crystal, case, theory, remark, initial-state O 1s core-level binding energy shift relative to the O average in the defect-free film [eV], initial-state ΔBE(O 1s) vs. the same atom without the defect [eV]
non-crystalline In-Ga oxide of metal composition In:Ga = 2:1, "O atom (bonded to 2 In and 1 Ga; 3.24 Å from the defect) at two interstitial H from a split H2 (charge 0; as one H on metal and a hydroxyl; the metals nearest to either H are In at 1.8 Å, Ga at 2.6 Å, In at 2.7 Å, In at 2.7 Å and In at 2.8 Å)", DFT-r2SCAN, not checked against measurements; a learned potential made the glass; with the core hole its sign may differ, 0.65, 0.28